Simulation summary

When Zr₂VCo₂Cu in C2/m, #12 is calculated with LAK (remark: doubtful: it includes the strain energy of another functional's geometry), the formation enthalpy is 0.02 eV per atom.